compound & case & theory & remark & vertical level above valence band of β-Ga2O3 (charge +1 to 0) [eV] & relaxation energy after the vertical transition (charge +1 to 0) [eV] & vertical level above valence band of β-Ga2O3 (charge 0 to +1) [eV] & relaxation energy after the vertical transition (charge 0 to +1) [eV] & mass-weighted displacement ΔQ between the charge states (+1/0) [amu^½ Å] \\
\hline
an O vacancy near the interface of amorphous Al2O3 on β-Ga2O3(-201) & 6.0 Å into the β-Ga2O3 from interface 2, at a site bonded to 4 Ga & HSE06 & one site in one model; a metastable level; this method missed its lab check; includes rebonding & 4.74 & 1.94 & 1.42 & 1.39 & 13.2 \\